We ran DD-PBE0 on F on O's site in amorphous In-Ga-Zn oxide (In:Ga:Zn = 4:2:3) (remark: a learned potential made the glass; not checked against measurements; some of the neutral vacancies are shallow in r2SCAN, and may ionise in a larger cell) and found that its standard deviation over sites of the Fermi level, counted upwards from the conduction band minimum, at which the ion takes two electrons and parts into a neutral O vacancy and a distant ion (charge +1) is 0.15 eV.
When gaseous IrH(C2H4)(acac)I (acac: acetylacetonate) is calculated with ωB97X-D3(BJ), the electric dipole moment is 6.45 D.
When the Ta_Hf–Hᵢ complex in monoclinic HfO₂ (charge +1, spin 1/2, about C1 symmetry, nucleus: O with 1 Ta at 2.09 Å and 3 Hf at 2.15 to 2.26 Å, 2.09 Å from the atom with the most spin) is calculated with DD-PBE0 on HSE06 geometries (remark: this charge is never the stable one), the isotropic ¹⁷O hyperfine constant A_iso is -0.44 MHz, the anisotropic part b of the ¹⁷O hyperfine interaction (A∥ = a_iso + 2b) is -7.25 MHz, the electric quadrupole interaction constant eQV_zz/h of O-17 is -1.26 MHz and the ∫(ρ↑ − ρ↓) dV over the atom's Voronoi cell is 0.061 electrons.
We ran transition-state theory on HSE06-D3(BJ)//r2SCAN+rVV10 on the reaction MeOH → OMe* + H* (dissociative adsorption) on pristine GaAs(110) surface (surface supercell of 1.35 nm²) (remark: r2SCAN+rVV10 missed its lab check on barriers) and found that its log10 of the gas-surface reaction rate in s⁻¹ per free site at a reactant gas pressure of 1 Torr and 200 °C is -4.1, its log10 of the gas-surface reaction rate in s⁻¹ per free site at a reactant gas pressure of 1 Torr and 300 °C is -3.1, its log10 of the gas-surface reaction rate in s⁻¹ per free site at a reactant gas pressure of 1 Torr and 400 °C is -2.4, its log10(k/s⁻¹) from the adsorbed state at 100 °C is -6.9, its log10(k/s⁻¹) from the adsorbed state at 200 °C is -2.8 and its log10(k/s⁻¹) from the adsorbed state at 300 °C is -0.1.
We ran r2SCAN on an O atom (bonded to 2 In and 1 Ga; to 3 In and 1 Ga without the defect; 2.52 Å from the defect) at interstitial H (charge -1; as a hydroxyl; nearest metals In at 2.4 Å, In at 2.5 Å, In at 2.5 Å, In at 2.6 Å and Ga at 3.0 Å) in In-Ga-O in the amorphous phase (In:Ga at. ratio 2:1) (remark: such values missed their lab check; a learned potential made the glass; metals trap two of the electrons, and in HSE06 such forms are almost never as stable as charge +1; includes a lasting rearrangement of the glass; the sign means little, as η is near 1) and found that its ¹⁷O quadrupole coupling constant (C_Q) is -4.23 MHz and its ηQ is 1.
When a surface O atom (bonded to 2 Al, and to B of the adsorbate; 0.3 Å below the adsorbate-free surface's top heavy atom) beside intact adsorbed BCl3 on pristine surface of amorphous Al₂O₃ (surface concentration Γ = 0.90 nm⁻²) is calculated with HSE06 ΔSCF on r2SCAN+rVV10 geometries (remark: its lab check passed, but had no case like this; one small patch, and a learned potential made the glass; at best metastable, as a reacted form is lower; a bond of the surface opens), the O 1s core-level binding energy (CLBE, from the surface's pre-adsorption vacuum level, aligned to one measured peak) is 538.09 eV and the ΔEB(O 1s) relative to the substrate line is 1.27 eV.
We ran r2SCAN on an O atom (bonded to 1 In and 3 Ga; to 1 In and 2 Ga without the defect; 3.79 Å from the defect) at an O vacancy with two H 3.9 and 4.1 Å away (charge 0; as two H on metals; the missing O was bonded to 3 Ga; the metals nearest to the vacant site are Ga at 2.1 Å, Ga at 2.1 Å, Ga at 2.8 Å, Ga at 2.9 Å and Ga at 2.9 Å) in In-Ga-O in the amorphous phase (In:Ga at. ratio 1:5) (remark: not checked against measurements; a learned potential made the glass; includes a lasting rearrangement of the glass; with the core hole its sign may differ) and found that its O 1s XPS binding energy shift (initial-state approximation) referenced to the mean of all O sites in the defect-free film is 0.37 eV and its initial-state ΔBE(O 1s) vs. the same atom without the defect is 0.77 eV.
When the reaction H(g) + F* → HF(g) (abstraction by a radical) at a surface C atom on 2×1-reconstructed diamond(001) surface, otherwise fully H-terminated (neighbouring C capped by H, 1.01 nm² simulation cell) is calculated with ωB97M-V//r2SCAN+rVV10 (remark: r2SCAN+rVV10 missed its lab check on barriers), the energy barrier measured from the adsorbed state is 1.18 eV, the apparent barrier referenced to separated reactants is 1.22 eV, the Ea,rev (from adsorbed products) is 2.20 eV and the maximum uphill energy along the full pathway through desorption, from any state to any later one is 1.22 eV.
When Al₃Ta [I4/mmm] (D0₂₂, uniaxial tension along [101], other stresses relaxed) is calculated with RPBE, the true tensile stress σ at ε = 1% is 2.34 GPa, the true tensile stress σ at ε = 2.5% is 5.52 GPa, the true tensile stress σ at ε = 5% is 9.97 GPa, the true tensile stress σ at ε = 7.5% is 13.4 GPa, the true tensile stress σ at ε = 10% is 15.7 GPa and the true tensile stress σ at ε = 12.5% is 17.0 GPa.
When the band of the antisymmetric deformation of CH3 bonded to Mo and Si (the higher in wavenumber of 2 such; 2 modes per cell) at the reacting site after the step SiHMe3 → SiMe3* + H* on pristine Mo(110) (simulation cell of 1.1 nm²) is calculated with r2SCAN+rVV10 (remark: such values missed their lab check in r2SCAN+rVV10; the product may have lower forms), the intensity-weighted mean harmonic frequency is 1455 cm-1 and the harmonic frequency with H replaced by D is 1054 cm-1.
We ran r2SCAN on a Ga atom (with a share of the trapped electrons; neighbours O at 1.83 and 1.95 Å; H at 2.14 Å; nearest metal In at 2.68 Å; 2.06 Å from the defect) at an O vacancy holding one H (charge -1; as H on metal; the missing O was bonded to 3 Ga; nearest metals Ga at 1.5 Å, Ga at 2.1 Å, Ga at 2.4 Å, Ga at 3.7 Å and Ga at 3.8 Å) in amorphous In-Ga-Zn oxide (In:Ga:Zn = 1:4:1) (remark: such values missed their lab check; a learned potential made the glass; metals trap two of the electrons, and in HSE06 such forms are almost never as stable as charge +1; the sign means little, as η is near 1) and found that its ⁷¹Ga C_Q is -42.8 MHz and its ηQ is 0.92.
When Cl on C's site next to Ti on Si's site in 4H-SiC [P63mc] (4H polytype, charge +1, spin 1, on the quasi-cubic site of C and the quasi-cubic site of Si, about Cs symmetry, nucleus: Cl with 3 Si at 2.24 to 2.57 Å and 1 Ti at 2.41 Å, part of the defect, 2.41 Å from the atom with the most spin) is calculated with PBEsol on HSE06 geometries (remark: the ground state is unsure; the isotropic part lacks core polarization; in a test radical the isotropic part was over 25% off the all-electron value), the isotropic part of the ³⁵Cl hyperfine interaction is 46.8 MHz and the b(³⁵Cl) (with A∥ = a + 2b) is 0.45 MHz.
When the reaction SiH3CH3* → SiH2CH3* + H* on Si-terminated NiSi2(111) precovered with 9.5 Cl per nm² (1.15 nm² cell) is calculated with rev-vdW-DF2 (remark: this method missed its lab check on clean surfaces' barriers; the surface itself rearranges; the layer rearranges into a higher form than its reference, and a lower one may exist; it binds differently on the clean surface), the transition-state destabilisation relative to the clean surface, both energies referenced to the gas (positive = less stable) is 1.00 eV.
We ran RPBE on Zn cluster with 3 atoms on Cu(111) (without surface reaction) (remark: the same calculation in r2SCAN+rVV10 missed its lab check; the heaped form may be barely stable, or a saddle) and found that its total energy difference, heaped or upright configuration minus flat-lying configuration is 0.62 eV.
We ran ωB97M-V//ωB97X-D3(BJ) on gaseous NiH(dmamp) (name: (1-dimethylamino-2-methyl-2-propoxo)hydridonickel) and found that its ground-state spin multiplicity (2S + 1) is 3.
When an ordered substitutional alloy with S occupying 1/16 of the Ru sites in Ru [P6₃/mmc] (neutral Ru15S cell of symmetry Pm) is calculated with r2SCAN, the mean lattice parameter ⟨a⟩ (host-cell basis) is 2.705 angstrom, the mean b lattice parameter, host cell is 2.720 angstrom, the average lattice parameter c referred to the host unit cell is 4.275 angstrom and the mean interaxial angle γ of the host cell is 120.02 deg.